Calculated properties

crystal & symmetry & case & theory & result \\
\hline
AlOCl & Pmmn, #59 & - & r2SCAN and r2SCAN+rVV10 & highest polar LO phonon frequency 810 cm^-1 \\
orthorhombic Cr$_3$C$_2$ & - & T/K = 300 & r²SCAN & median speed of the phonons responsible for heat conduction along the hardest heat-flow direction 3.8 km s⁻¹; median relaxation time of heat-carrying phonons along the lowest-κ direction 9.7 ps \\